Task: estimate the r²SCAN result for HgSb2O6 (space group P-31m).
Answer: electronic dielectric permittivity ε<sub>el</sub> (r2SCAN meta-GGA) 4.35

Task: estimate the r²SCAN result for CaMgTi<sub>2</sub>O<sub>6</sub> (space group P4<sub>2</sub>mc).
Answer: electronic dielectric permittivity ε<sub>el</sub> (r2SCAN meta-GGA) 5.28

Task: estimate the r²SCAN result for Cs<sub>2</sub>Nb<sub>3</sub>TcO<sub>12</sub> (space group Pmn2<sub>1</sub>).
Answer: electronic dielectric permittivity ε<sub>el</sub> (r2SCAN meta-GGA) 4.97

Q: What does r²SCAN give for BaAg2SiS4 (space group I222)?
A: The electronic dielectric permittivity ε<sub>el</sub> (r2SCAN meta-GGA) is 5.75.

Q: What does r²SCAN give for NaSr<sub>2</sub>SbO (space group P4/mmm)?
A: The electronic dielectric permittivity ε<sub>el</sub> (r2SCAN meta-GGA) is 6.84.

Task: estimate the r²SCAN result for LaHgAlSe<sub>4</sub> (space group Ama2).
Answer: electronic dielectric permittivity ε<sub>el</sub> (r2SCAN meta-GGA) 7.53

Task: estimate the r²SCAN result for Cs<sub>2</sub>SnBiAs (space group C2/m).
Answer: electronic dielectric permittivity ε<sub>el</sub> (r2SCAN meta-GGA) 6.78

Q: What does r²SCAN give for TlAlSe2 (space group I4/mcm)?
A: The electronic dielectric permittivity ε<sub>el</sub> (r2SCAN meta-GGA) is 7.62.

Task: estimate the r²SCAN result for rhombohedral perovskite CsGeCl<sub>3</sub>.
Answer: electronic dielectric permittivity ε<sub>el</sub> (r2SCAN meta-GGA) 3.92

Task: estimate the r²SCAN result for ThCdAsN (space group P4/nmm).
Answer: electronic dielectric permittivity ε<sub>el</sub> (r2SCAN meta-GGA) 11.80

Q: What does r²SCAN give for Ba2NH (space group R-3m)?
A: The electronic dielectric permittivity ε<sub>el</sub> (r2SCAN meta-GGA) is 6.38.

Task: estimate the r²SCAN result for NaZnP (space group P4/nmm).
Answer: electronic dielectric permittivity ε<sub>el</sub> (r2SCAN meta-GGA) 7.83

Q: What does r²SCAN give for K<sub>3</sub>Ta<sub>3</sub>V<sub>2</sub>O<sub>14</sub> (space group P31m)?
A: The electronic dielectric permittivity ε<sub>el</sub> (r2SCAN meta-GGA) is 4.32.

Q: What does r²SCAN give for BaPb<sub>3</sub>S<sub>4</sub> (space group I4/mmm)?
A: The electronic dielectric permittivity ε<sub>el</sub> (r2SCAN meta-GGA) is 10.67.

Task: estimate the r²SCAN result for ZnICl (space group I2<sub>1</sub>2<sub>1</sub>2<sub>1</sub>).
Answer: electronic dielectric permittivity ε<sub>el</sub> (r2SCAN meta-GGA) 3.32

Q: What does r²SCAN give for CaZnAsH (space group P3m1)?
A: The electronic dielectric permittivity ε<sub>el</sub> (r2SCAN meta-GGA) is 9.25.